Calculated properties

We ran r2SCAN on K3BF6 (Fm-3m) and found that its density is 2.93 g/cm³, its energy above competing phases is 310 meV/atom and its cohesive energy is 4.22 eV/atom.
We ran PBE on Li₄Sr₃Ge₂Sb₂ (Immm) and found that its density is 4.14 g/cm³, its energy above competing phases is 37 meV/atom, its cohesive energy is 2.90 eV/atom and its states at Fermi level is 0.32 per eV per atom.
When AcC₆ (P6/mmm) is calculated with r2SCAN, the density is 5.96 g/cm³, the energy above competing phases is -8 meV/atom, the cohesive energy is 7.15 eV/atom and the states at Fermi level is 0.22 per eV per atom.
When Ca₂LaSbO₆ (Pc) is calculated with r2SCAN, the density is 5.31 g/cm³, the energy above competing phases is -18 meV/atom and the cohesive energy is 5.69 eV/atom.
We ran r2SCAN on ScPd3H2 (I4/mmm) and found that its density is 8.88 g/cm³, its energy above competing phases is 50 meV/atom, its cohesive energy is 4.06 eV/atom and its states at Fermi level is 0.19 per eV per atom.
We ran PBE on RbAuC₄ (P6/mmm) and found that its density is 4.84 g/cm³, its energy above competing phases is -21 meV/atom, its cohesive energy is 6.00 eV/atom and its states at Fermi level is 0.16 per eV per atom.
When CsRbMoSe4 (Pnma) is calculated with r²SCAN+rVV10, the density is 4.39 g/cm³, the energy above competing phases is -5 meV/atom and the cohesive energy is 3.65 eV/atom.
When Li2NiIn (F-43m) is calculated with PBE, the density is 5.18 g/cm³, the energy above competing phases is 15 meV/atom, the cohesive energy is 2.78 eV/atom and the states at Fermi level is 0.48 per eV per atom.